baddeleyite-type HfO2, pair made of a zirconium atom occupying a hafnium lattice site and a carbon atom occupying an oxygen lattice site, charge +3, spin 1/2, on the O site with 3 Hf at a mean 2.08 Å, about C1 symmetry, nucleus: Hf with 7 O at 2.07 to 2.20 Å, 2.91 Å from the atom with the most spin
functional: DFT-HSE06
remark: the isotropic part lacks core polarization
¹⁷⁷Hf isotropic hyperfine parameter a_iso: 14.9 MHz
axial part (A∥ − A_iso)/2 of the ¹⁷⁷Hf hyperfine tensor: 1.74 MHz